Simulation summary

Within DFT-HSE06, BaSr₂Y₂Cu₂PtO₁₀ [Cm] is found to have a phonon mean free path at 50% cumulative lattice thermal conductivity at 300 K (BTE, HSE06) of 9.5 nm, a τ_4ph⁻¹/τ_tot⁻¹ for heat-carrying phonons at T = 300 K (HSE06, Boltzmann equation) of 13.0 % and a fraction of bulk lattice thermal conductivity retained at a grain size of 50 nm at 300 K (HSE06) of 77.4 %.
CrVO4-type TiPO4 [Cmcm] was studied in DFT-HSE06, where its phonon mean free path at 50% cumulative lattice thermal conductivity at 300 K (BTE, HSE06) equals 37.4 nm and its τ_4ph⁻¹/τ_tot⁻¹ for heat-carrying phonons at T = 300 K (HSE06, Boltzmann equation) equals 4.5 %.